DFT results

ScAuGe (F4̄3m, #216), (100)-oriented surface by r²SCAN (remark: may be polar) → surface energy σ 1.62 J/m²
SrMo₈O₁₂ (P4/mnc, #128), (110)-oriented surface by r²SCAN → surface energy σ 1.02 J/m²
Ca2SnS4 (Pmn21), (010) surface by r2SCAN+rVV10 → surface energy σ 0.33 J/m²
Ti₃CrCo₄Si₄ (Pm, #6), (100)-oriented surface by PBEsol → surface energy σ 2.71 J/m²
YScVFe₃ (P6₃mc, #186), (0001)-oriented surface by r²SCAN → surface energy σ 1.84 J/m²
Mn₂CuGa (Fm3̄m, #225), (100)-oriented surface by r²SCAN → surface energy σ 1.75 J/m²
CoRhS3 (R-3), (01-12) surface, no spin by r²SCAN → surface energy σ 0.81 J/m²
Ti₂MnCo (Fm3̄m, #225), (100)-oriented surface by r²SCAN → surface energy σ 2.29 J/m²
HgSnGeAs₂ (Imma, #74), (107)-oriented surface by r2SCAN+rVV10 → surface energy σ 0.44 J/m²
Lu2Ni9Al (Cmmm), (130) surface by r²SCAN → surface energy σ 2.18 J/m²
MnSiO3 (R-3), (10-11) surface by r2SCAN+U → surface energy σ 0.87 J/m²
IrB (iridium monoboride) (P6̄m2, #187), (112̄1)-oriented surface by r²SCAN → surface energy σ 1.93 J/m²
CoNi₆Ga (P6̄m2, #187), (101̄0)-oriented surface by r²SCAN → surface energy σ 2.10 J/m²
CdIn₂PbAs₄ (I4̄2m, #121), (211)-oriented surface by r2SCAN+rVV10 → surface energy σ 0.73 J/m²
ScNiCuAl (F4̄3m, #216), (110)-oriented surface, treated as non-magnetic by r²SCAN → surface energy σ 1.52 J/m²
CdBr₃Cl₂ (P1̄, #2), (021)-oriented surface by r2SCAN+rVV10 (remark: perhaps lowered by a distortion) → surface energy σ 0.22 J/m²
TiMnRuAl (F4̄3m, #216), (331)-oriented surface by r2SCAN+rVV10 → surface energy σ 2.41 J/m²
MnFeN2 (I-42d), (111) surface by r²SCAN → surface energy σ 1.49 J/m²
Li₂O (lithium oxide) (P6₃/mmc, #194), (112̄4)-oriented surface by r²SCAN (remark: perhaps lowered by a distortion) → surface energy σ 0.24 J/m²
CsRb2AuPb2Sn2 (Pmmn), (110) surface, another cut by r2SCAN+rVV10 (remark: may be polar) → surface energy σ 0.32 J/m²
AuZn (P31m), (0001) surface by r²SCAN → surface energy σ 0.99 J/m²
W₃Al (Pm3̄n, #223), (310)-oriented surface by r²SCAN → surface energy σ 3.30 J/m²
Cu3BeTe4 (I-42m), (114) surface by r2SCAN+rVV10 → surface energy σ 0.56 J/m²
Zr3O (Imma), (120) surface by r²SCAN → surface energy σ 1.88 J/m²
ScAsS (Cmcm, #63), (110)-oriented surface by r²SCAN (remark: perhaps lowered by a distortion) → surface energy σ 0.57 J/m²
LuMn₄C₄ (I4/m, #87), (130)-oriented surface by r²SCAN → surface energy σ 1.63 J/m²
V9InSn2 (Cmcm), (010) surface by PBEsol → surface energy σ 1.75 J/m²
TiCr₃Al₂ (P3̄m1, #164), (011̄2)-oriented surface by r²SCAN → surface energy σ 1.68 J/m²
aragonite (calcium carbonate), (011)-oriented surface by r²SCAN → surface energy σ 0.56 J/m² [expt.: CaCO3 (R-3c): surface energy = 0.23 J/m² (single crystal, 298 K)]
NbV₂In (Fm3̄m, #225), (100)-oriented surface by PBEsol → surface energy σ 2.33 J/m²
Ba4Mn6BiSbAs6 (P4mm), (001) surface by r²SCAN → surface energy σ 0.72 J/m²
YFe₂Al₂C (P4/mmm, #123), (103)-oriented surface, treated as non-magnetic by PBEsol → surface energy σ 2.00 J/m²